DD-PBE0 on r2SCAN geometries gives an extra Co atom in amorphous SiOCN with 11% H (mean over cells' lowest sites) (remark: not checked against measurements; the glass is a bond-switching model; an electronic state is unsure; this method may prefer other sites) a (+1/0) donor level above the valence band of 3.78 eV and a (0/−1) acceptor level above the valence band of 4.87 eV.

PBEsol + Boltzmann transport with electron-phonon scattering gives D022 HfGa3 (I4/mmm) (remark: the same calculation in r2SCAN missed its lab check on Hall coefficients for a constant mean free path; the functionals disagree on the Hall coefficient's sign) a weak-field ordinary Hall coefficient at 295 K with the magnetic field along the a axis of -0.270 ×10⁻¹⁰ m³/C, an ordinary Hall resistivity per unit field ρH/B at 295 K for weak B along c (negative for electron-like conduction) of 0.965 ×10⁻¹⁰ m³/C, an ordinary RH at 295 K (low-field limit, directional average, negative if electron-like) of 0.142 ×10⁻¹⁰ m³/C and a phonon-limited Hall mobility at 295 K from direction-averaged transport coefficients of 1.3 cm²/Vs.